DFT results

transition-state theory on rev-vdW-DF2//r2SCAN+rVV10 predicts that the reaction C5H14NSi* → CH2* + C4H12NSi* at a full inhibitor layer of (dimethylamino)trimethylsilane (bound by SiMe3(NMe2) → SiC5H14N* + ½ H2; 2.0 per nm²) on bare Mo(110) (1.54 nm² cell) (remark: r2SCAN+rVV10 missed its lab check on layers' densities and losses; the products may lie far above their lowest places; with estimated vibrations) has a common logarithm of the rate coefficient for the reverse process (per second) at 250 °C of 8.0.

transition-state theory on rev-vdW-DF2//r2SCAN+rVV10 gives the reaction [C4H4N]* + Mo(CO)6 → [C4H4N]Mo(CO)5* + CO at a full inhibitor layer of pyrrole (bound by pyrrole → C4H4N* + ½ H2; 3.9 per nm²) on bare (100) face of TiN (A = 1.78 nm², P = 10 Pa) (remark: not checked against measurements; an unconfirmed saddle; other bonds change too; with estimated vibrations) a common logarithm of the rate coefficient for the reverse process (per second) at 250 °C of 8.7.

transition-state theory on optB88-vdW//r2SCAN+rVV10 gives the reaction [C6H6N]* + MoO2Cl2 → Cl* + [C6H6N]MoO2Cl at a full inhibitor layer of aniline (bound by aniline + OH* → C6H6N* + H2O; 3.3 per nm²) on hydroxylated hexagonal La2O3(0001) (10.0 OH/nm²) (A = 1.20 nm², P = 10 Pa) (remark: not checked against measurements; from a constrained structure, not a true saddle; other bonds change too; the constraint may raise the top; the slab has a lower form; the surface has many forms, and lower ones may exist; with estimated vibrations) a common logarithm of the rate coefficient for the reverse process (per second) at 400 °C of 2.7.

transition-state theory on HSE06-D3(BJ)//r2SCAN+rVV10 gives the reaction [C6H5N]H* + Ru(EtCp)2 → [C6H5N]Ru(EtCp)* + EtCpH (Ru(EtCp)2 = bis(ethylcyclopentadienyl)ruthenium) at a full inhibitor layer of aniline (bound by aniline → C6H6N* + H*; 2.7 per nm²), less one molecule per cell, on bare amorphous Al2O3 surface (A = 1.11 nm², P = 10 Pa) (remark: not checked against measurements; one patch of a glass that a learned potential made; with estimated vibrations) a common logarithm of the rate coefficient for the reverse process (per second) at 250 °C of 1.2, an Arrhenius activation energy for desorption of the gaseous product at 250 °C of 0.55 eV, a log10 of the desorption rate constant of the gaseous product in s⁻¹ at 250 °C of 12.7 and a lg of the reactive collision probability at the surface at 250 °C of -29.6.

transition-state theory on optB88-vdW//r2SCAN+rVV10 predicts that the reaction MoOCl(μ-O)* + H2 → MoHCl(OH)(μ-O)* on Si(100)-(2×1), with one H on each dimer atom, carrying the product of Si-H* + MoO2Cl2 → Si-MoO2Cl* + HCl (with one of its O inserted into a bond of the surface) (A = 1.18 nm², P = 10 Pa) (remark: not checked against measurements; a barrierless path may exist; a spin crossing wasn't calculated; its electronic state is in doubt; the path runs on past a lower product; the path was followed in a higher electronic state; the precursor's own reaction is doubtful) has a common logarithm of the rate coefficient for the reverse process (per second) at 250 °C of 3.5.

transition-state theory on optB88-vdW//r2SCAN+rVV10 gives the reaction Mo(CO)6 → Mo(CO)5* + CO* on (2×1)-O/W(110) with 1/2 ML of O at 3-fold sites (A = 1.13 nm², P = 10 Pa) (remark: r2SCAN+rVV10 missed its lab check on sticking probabilities) a common logarithm of the rate coefficient for the reverse process (per second) at 250 °C of 6.7.

transition-state theory on rev-vdW-DF2//r2SCAN+rVV10 predicts that the reaction [C5H7O2]* + HfCp(OMe)3 → OMe* + [C5H7O2]Hf(C5H5)(OMe)2* (HfCp(OMe)3 = (cyclopentadienyl)trimethoxohafnium) at a full inhibitor layer of acetylacetone (enol) (bound by Hacac → C5H7O2* + ½ H2; 2.7 per nm²) on clean (111) facet of Cu (A = 1.48 nm², P = 10 Pa) (remark: not checked against measurements; a higher saddle may lie on the way; a product has no bond to the surface, and might desorb; an unconfirmed saddle; with estimated vibrations) has a common logarithm of the rate coefficient for the reverse process (per second) at 250 °C of 0.0.

transition-state theory on HSE06-D3(BJ)//r2SCAN+rVV10 predicts that the reaction Co(C5H5)* + H2 → CoH(C5H5)* + H* (with that H on an atom that held the fragment) on amorphous Si3N4 with 4.3 NH2 and 4.3 NH per nm², carrying the product of N-H* + CoCp2 → N-Co(C5H5)* + CpH (A = 1.16 nm², P = 10 Pa) (remark: not checked against measurements; its edge-sharing tetrahedra may be unusually reactive; one patch of a glass that a learned potential made; the precursor's own reaction is doubtful; the reference surface relaxed to a lower form; the slab has a lower form) has a common logarithm of the rate coefficient for the reverse process (per second) at 250 °C of 4.0.

transition-state theory on optB88-vdW//r2SCAN+rVV10 gives the reaction C2H5S2* → C2H4 + HS* + S* at a full inhibitor layer of 1,2-ethanedithiol (bound by ethanedithiol → C2H5S2* + ½ H2; 3.2 per nm²) on clean (0001) facet of Ru (slab cell with a surface area of 1.57 nm²) (remark: r2SCAN+rVV10 missed its lab check on layers' densities and losses; other bonds change too; the products may lie far above their lowest places; with estimated vibrations) a common logarithm of the rate coefficient for the reverse process (per second) at 250 °C of -3.1.

transition-state theory on r2SCAN+rVV10 gives the reaction O-H* + MoCl5 → O-MoCl4* + HCl at a full inhibitor layer of acetylacetone (enol) (bound by Hacac + OH* → C5H7O2* + H2O; 3.3 per nm²) on non-crystalline HfO2 with 6.7 surface OH groups per square nanometer (A = 1.19 nm², P = 10 Pa) (remark: not checked against measurements; a product has no bond to the surface, and might desorb; a surface atom is drawn up, over an unknown barrier; from a constrained structure, not a true saddle; one patch of a glass that a learned potential made; with estimated vibrations) a common logarithm of the rate coefficient for the reverse process (per second) at 400 °C of 4.7.

transition-state theory on rev-vdW-DF2//r2SCAN+rVV10 gives the reaction SiMe2(NMe2)2 → SiMe2(NMe2)* + NMe2* (SiMe2(NMe2)2 = bis(dimethylamino)dimethylsilane) on Co native oxide surface model: wurtzite CoO(0001), 5.7 OH/nm², all bridging (A = 1.40 nm², P = 10 Pa) (remark: this method missed its lab check on sticking probabilities; this method nearly closes the oxide's gap) a common logarithm of the rate coefficient for the reverse process (per second) at 250 °C of -0.2.

transition-state theory on rev-vdW-DF2//r2SCAN+rVV10 gives the reaction C2H3O2* + H2O → AcOH + OH* at a full inhibitor layer of acetic acid (bound by AcOH → C2H3O2* + H*; 3.2 per nm²) on clean (001) surface of C54-TiSi2 (A = 1.57 nm², P = 10 Pa) (remark: r2SCAN+rVV10 missed its lab check on layers' densities and losses; the slab has a lower form) a common logarithm of the rate coefficient for the reverse process (per second) at 250 °C of 11.5, an Arrhenius activation energy for desorption of the gaseous product at 250 °C of 1.23 eV, a log10 of the desorption rate constant of the gaseous product in s⁻¹ at 250 °C of 5.5 and a lg of the reactive collision probability at the surface at 250 °C of -9.0.

transition-state theory on optB88-vdW//r2SCAN+rVV10 gives the reaction MoCl5 → MoCl3* + Cl* + Cl* (in which further bonds part too) on hydroxylated (0001) surface of wurtzite ZnO with 5.6 bridging OH groups per nm² (A = 1.08 nm², P = 10 Pa) (remark: r2SCAN+rVV10 missed its lab check on sticking probabilities; a lower path may exist; other bonds change too; the polar slab has an unscreened field) a common logarithm of the rate coefficient for the reverse process (per second) at 250 °C of -0.9 and a lg of the reactive collision probability at the surface at 250 °C of 0.0.

transition-state theory on r2SCAN+rVV10 gives the reaction MoCl5 → MoCl4* + Cl* at a full inhibitor layer of 3-hexyne (bound by hexyne → C6H9* + ½ H2; 3.2 per nm²) on bare TaN(100) (cubic, distorted) (A = 1.54 nm², P = 10 Pa) (remark: not checked against measurements; each molecule is taken to wait as the bound ion; from a constrained structure, not a true saddle; the ideal slab's distortion is peculiar to this cell; the inhibitors move aside, over an unknown barrier; the top may be a constrained point on the way into the layer; with estimated vibrations) a common logarithm of the rate coefficient for the reverse process (per second) at 400 °C of 11.1.

transition-state theory on rev-vdW-DF2//r2SCAN+rVV10 gives the reaction O-[C3H9Si]* + HfCl4 → O-HfCl3* + [C3H9Si]Cl at a full inhibitor layer of (dimethylamino)trimethylsilane (bound by SiMe3(NMe2) + H* → SiC3H9* + C2H7N; 3.4 per nm²) on non-crystalline TiO2 with 4.1 surface OH groups per square nanometer (A = 1.46 nm², P = 10 Pa) (remark: not checked against measurements; from a constrained structure, not a true saddle; includes a rearrangement of the surface; one patch of a glass that a learned potential made; the top may be a constrained point on the way into the layer; with estimated vibrations) a common logarithm of the rate coefficient for the reverse process (per second) at 250 °C of 1.8.

transition-state theory on rev-vdW-DF2//r2SCAN+rVV10 predicts that the reaction MoO2Br* + H2 → MoHO2* + HBr on hydroxylated m-ZrO2(-111) with 4.5 nm⁻² bridging OH, after O-H* + MoO2Br2 → O-MoO2Br* + HBr (A = 1.33 nm², P = 10 Pa) (remark: not checked against measurements; the reference surface relaxed to a lower form) has a common logarithm of the rate coefficient for the reverse process (per second) at 250 °C of 11.8 and a lg of the reactive collision probability at the surface at 250 °C of -17.3.